DFT results

[SevenNet-0 (machine-learned potential)] Zr2CN (P4/mmm, No. 123): volume = 12.8 Å³ per atom